Q: What does a mean-field microkinetic model on RPBE//rev-vdW-DF2 (worse than guessing on published processes) give for the thermal Ir ALD process (precursor: 1-ethylcyclopentadienyl-1,3-cyclohexadieneiridium(I), reactants: O3 then H2, substrate: Ir(100)) (doses: 10 Pa for 2 s then 100 Pa for 10 s then 100 Pa for 10 s, with 5 s purges, chd: 1,3-cyclohexadiene) (remark: this model missed its lab check; the model has no sink for the precursor's carbon, so any that stays limits growth; etching; that may be false, as this functional puts deposition too far uphill; etching may be this functional's error)?
A: The net Ir GPC at 100 °C is -1500 atoms/nm², the net Ir GPC at 200 °C is -1.5e+07 atoms/nm², the net Ir GPC at 300 °C is -1.2e+07 atoms/nm² and the net Ir GPC at 400 °C is -1e+07 atoms/nm².

Task: estimate the result of a mean-field microkinetic model on RPBE//rev-vdW-DF2 (worse than guessing on published processes) for thermal IrAl ALD (substrate: Al/Ir-terminated IrAl(110), first pulse: Ir(CH2CHCH2)(CO)3, second pulse: Al(CH3CH(CH2)CH3)3) (doses: 10 Pa for 2 s then 100 Pa for 10 s, with 5 s purges) (remark: this model missed its lab check; growth from the precursor alone may be false; the model has no sink for the precursor's carbon, so any that stays limits growth; no growth of IrAl, with solid C favoured; that may be false, as this functional puts deposition too far uphill; not yet steady).
Answer: net Ir GPC at 400 °C 0.014 atoms/nm²